{"compound": "tetragonal barium dioxide", "space_group": "I4/mmm", "system": "spin-restricted", "method": "DFT (r2SCAN)", "crystal density [g/cm^3]": 5.65, "cohesion energy [eV atom⁻¹]": 4.66, "experiment": "BaO2 (tetragonal, I4/mmm): density 5.43 g/cm³"}
{"compound": "ZrSbSe2", "space_group": "P-3m1", "method": "r²SCAN+rVV10", "total magnetic moment per atom [μB/atom]": 0.0}
{"compound": "Br6 Mn1 Ni1 Tl2", "space_group": "P4/mbm", "method": "r²SCAN+U+rVV10", "crystal density [g/cm^3]": 6.07}
{"compound": "Hf9 Ir1 Os3 Si1", "space_group": "P63/mmc", "method": "DFT (r2SCAN)", "volume per atom [Å³/atom]": 19}
{"compound": "RbNaCu2O4", "space_group": "Cmmm", "method": "hybrid DFT (HSE06)", "K_HSE06 [GPa]": 39, "G_HSE06 [GPa]": 22, "Young's modulus calculated with HSE06 [GPa]": 57}
{"compound": "Ag2 As1 Rb1", "space_group": "I41/amd", "method": "HSEsol", "ΔEf [eV atom⁻¹]": -0.1}
{"compound": "Mn7 O8", "space_group": "I4/mmm", "method": "r²SCAN+U", "volume per atom [Å³/atom]": 11}
{"compound": "Cl2 Co1 F4 K2", "space_group": "C2/m", "method": "r²SCAN+U", "calculated smallest direct gap [eV]": 1.59}